When Ba12FeS20Si3 (010) in Pm (outermost layer 2 Ba, subsurface 2 S, from the bulk band edges) is calculated with DFT-HSE06, the valence band maximum below the vacuum level is 3.75 eV.
We ran DFT-r2SCAN on AsFe2LaN (112) in Cmcm (outermost layer FeAs, subsurface Fe) and found that its mean tensile surface stress (τ11 + τ22)/2 is 1.2 N/m.
When an O-for-Te substitution (OTe) in monoclinic As2Te3 (4i site at (0.28, 0, 0.34), under the growth conditions most favorable for the defect) is calculated with r2SCAN+rVV10 with HSE06 band edges (remark: further charges may be stable), the midgap formation energy is 1.00 eV.
We ran r2SCAN with HSE06 band edges on a N-for-O substitution (NO) in CaGeO3 perovskite in Pnma (8d site (0.21, 0.54, 0.71), growth conditions most favorable to the defect) and found that its midgap formation energy is 3.30 eV.
We ran r2SCAN with HSE06 band edges on a B-for-Mg substitution (BMg) in rock salt MgO and found that its E_ZPL (hole capture, initial charge 0) is 5.52 eV, its lattice reorganization energy λ (h⁺ capture, initial q = 0) is 1.93 eV, its luminescence peak if a centre of charge 0 captures a hole radiatively is 3.59 eV and its full width at half maximum of the emission band at 300 K for hole capture at charge 0 is 0.98 eV.
We ran DFT-r2SCAN on the vacancy-H pair (V_C–H_i) in cubic diamond (C) and found that its (+/0) defect level above the top of the valence band is 0.20 eV, its (0/-) defect level above the top of the valence band is 1.90 eV and its (-/2-) defect level above the top of the valence band is 3.88 eV.
We ran DFT-HSE06 on CrFO4S (10-1) in C2/c (outermost layer O, subsurface CrSO2F, from the bulk band edges) and found that its conduction band minimum below the vacuum level is 4.57 eV.
We ran DFT-r2SCAN on Sr7Ru6O21 in R3 and found that its cell volume per atom is 12.4 Å3/atom.
When CaPSn (100) in P4/nmm (outermost layer a half-occupied layer of CaPSn, subsurface CaPSn) is calculated with r2SCAN+rVV10, the outward relaxation of surface Ca atoms relative to the slab center is -0.26 angstrom, the outward relaxation of surface Sn atoms relative to the slab center is -0.02 angstrom and the outward relaxation of surface P atoms relative to the slab center is -0.08 angstrom.
When a Rh monovacancy (VRh) in Rh2Se4Zn in Fd-3m (defect formation energy minimized over growth conditions) is calculated with r2SCAN with HSE06 band edges, the midgap formation energy is 2.04 eV.
We ran r2SCAN with HSE06 band edges on H at an interstitial site (H_i) in Aurivillius-phase Bi2O9W2 in Pbcn and found that its no. of unpaired electrons for defect charge +1 is 0.00, its no. of unpaired electrons for defect charge 0 is 1 and its no. of unpaired electrons for defect charge -1 is 0.00.
We ran r2SCAN with HSE06 band edges on a F monovacancy (VF) in α-AlF6Li3 (under growth conditions most conducive to the defect, on the 4a site at (0.03, 0.1, 0.64)) and found that its E_form at the VBM (q = +1) is -5.52 eV, its E_form at the VBM (q = 0) is 2.00 eV and its E_form at the VBM (q = -1) is 10.43 eV.
We ran DFT-r2SCAN on the (001) surface of YRuO4 in P21/c (ending in O over Y, from the bulk band edges) and found that its conduction band minimum below the vacuum level is 4.47 eV.
When the random-alloy phase of V0.25Ti0.75B2 in P6/mmm is calculated with DFT-r2SCAN, the ΔE_mix is 5.7 meV atom⁻¹, the symmetric Margules parameter W is 0.091 eV per shared site, the crystallographic density Dx is 4.68 g/cm^3 and the volume in excess of the Vegard's law prediction is -0.1 %.
When a Mg-for-In substitution (MgIn) in AlCu2InSe4 in I-4 is calculated with DFT-HSE06, the (0/-) defect level above the top of the valence band is 0.08 eV and the (0/-) defect level below the bottom of the conduction band is 1.39 eV.
When a W-for-Nb substitution (WNb) in K3NbSe4 in Pnma is calculated with DD-RSH-CAM, the (+/0) defect level above the top of the valence band is 1.98 eV, the (+/0) defect level below the bottom of the conduction band is 1.61 eV, the (0/-) defect level above the top of the valence band is 2.90 eV and the (0/-) defect level below the bottom of the conduction band is 0.69 eV.